Simulation summary

Q: What does r2SCAN give for Ba3BiN(11-20) surface (P6_3/mmc, #194)?
A: The surface energy per unit area is 0.57 J/m².

Q: What does r2SCAN give for the (11-22) surface of LaSb (P-6m2)?
A: The surface energy per unit area is 0.69 J/m².

Q: What does r2SCAN give for SrV2O6(1 0 0) surface (Pnma, #62)?
A: The surface energy per unit area is 0.60 J/m².

Task: estimate the r2SCAN result for WPt(1 0 0) surface (Pmma, #51).
Answer: surface energy per unit area 2.63 J/m²

Q: What does r2SCAN+rVV10 give for TlHg3Cd3GeSb3Se12(3-1-21) surface (R3, #146)?
A: The surface energy per unit area is 0.47 J/m².

Task: estimate the r2SCAN result for RuRhIrZnGa2Ge2(1 0 3) surface (Pnn2, #34).
Answer: surface energy per unit area 1.44 J/m²

Q: What does r2SCAN+rVV10 give for HfSnS3(1 0 0) surface (P2_1/c, #14)?
A: The surface energy per unit area is 0.32 J/m².

Task: estimate the r2SCAN+rVV10 result for Au3Ge5P6(2 1 1) surface (I-43m, #217) (remark: may be polar).
Answer: surface energy per unit area 0.94 J/m²

Task: estimate the r2SCAN result for La4Ge3(4 1 1) surface (I-43d, #220).
Answer: surface energy per unit area 1.06 J/m²

Task: estimate the r2SCAN+rVV10 result for the (0001) surface of NaIrSe2 (P-3m1).
Answer: surface energy per unit area 0.71 J/m²

Task: estimate the r2SCAN+rVV10 result for CuPt-ordered GaAs0.5P0.5(11-20) surface.
Answer: surface energy per unit area 0.93 J/m²

Task: estimate the r2SCAN result for ZnTaO3(1 0 0) surface (P-1, #2).
Answer: surface energy per unit area 0.74 J/m²

Task: estimate the r2SCAN result for the (120) surface of Na2CuVO4 (Pmn21).
Answer: surface energy per unit area 0.42 J/m²

Task: estimate the r2SCAN result for the (100) surface of Mg2PtGa (F-43m).
Answer: surface energy per unit area 0.71 J/m²

Q: What does r2SCAN give for the (0001) surface of ScTi3B6C (R3m)?
A: The surface energy per unit area is 3.57 J/m².

Task: estimate the r2SCAN result for the (211) surface of Ti3InO (Pm-3m).
Answer: surface energy per unit area 1.59 J/m²

Q: What does r2SCAN give for Rb2Pt(1 1 0) surface (Fm-3m, #225)?
A: The surface energy per unit area is 0.23 J/m².

Task: estimate the r2SCAN result for GeSeS(1 0 1) surface (C2, #5) (remark: perhaps lowered by a distortion).
Answer: surface energy per unit area 0.21 J/m²

Q: What does r2SCAN give for LaB3O6(11-20) surface (R3, #146)?
A: The surface energy per unit area is 1.11 J/m².

Q: What does r2SCAN give for AlAsO4(1 1 0) surface (P2/c, #13)?
A: The surface energy per unit area is 1.29 J/m².

Q: What does r2SCAN+rVV10 give for Li2Mg12ScAlO16(1 1 0) surface (Pmmm, #47)?
A: The surface energy per unit area is 1.24 J/m².

Q: What does r2SCAN+rVV10 give for the (10-14) surface of Th3O4S (R-3m)?
A: The surface energy per unit area is 1.13 J/m².

Task: estimate the r2SCAN result for GePO3N(1 1 0) surface (P1, #1).
Answer: surface energy per unit area 1.24 J/m²

Task: estimate the r2SCAN result for SrCu2S2(0001) surface (P-3m1, #164).
Answer: surface energy per unit area 0.43 J/m²